Calculated properties

orthorhombic CrFe2PtZr8 (space group C222) | r²SCAN (remark: doubtful: it includes the strain energy of another functional's geometry) | ΔE_f -0.13 eV per atom
SrBiO2Br (space group P21/m), (010) surface, 6.4 Å film | LDA (remark: doubtful: the cell's symmetry or starting geometry may have kept it from a lower structure) | CBM depth below vacuum 2.38 eV
monoclinic GaI5Na4(110) surface (space group C2/m), film thickness 8.6 Å | HISS | computed E_g (direct) 4.094 eV
Th2Al2C3 (space group Pnnm), (010) surface, 17.3 Å film | optB86b-vdW | workfunction 3.35 eV
monoclinic MoS7SeW3 (space group Pm), free-standing 2D crystal, layer count 2 | HSE06@PBE | computed energy band gap 1.72 eV
ZrCo3Si2 (space group P6/mmm), neutral C interstitial, 36-atom cell | LDA | density of electronic states g(E) within roughly 0.4 eV on either side of the Fermi level 0.654 states/eV per atom
rhombohedral La2NiO6Ti (space group R-3) | HSE06 (remark: not the ground state) | mean atomic volume 12.0 Å³/atom
hexagonal Ga2Ir (space group P-62m), In_Ga defect (12-fold site), 1 of 18 replaced | r²SCAN | density of electronic states g(E) within roughly 0.4 eV on either side of the Fermi level 0.280 states/eV per atom
ScZrRuAg (space group P4mm), neutral Ru vacancy, 32-atom cell, from the pure elements | r²SCAN | energy of formation 2.11 eV
trigonal C2S2Ti3Zr (space group P3m1), neutral C_S defect (next to 6 Ti), 32-atom host supercell, chemical potentials taken from the elemental phases | PBEsol (remark: doubtful) | energy of formation 3.53 eV
cubic MgNi4Sc (space group F-43m), Zn_Ni defect, 1 of 16 replaced | HSE06 (remark: doubtful: it includes the strain energy of another functional's geometry) | ΔE_sub -0.22 eV
1T-CrTe2 (space group P-3m1), sheet, 1 layer | rev-vdW-DF2 | magnetic moment per atom 0.79 μB/atom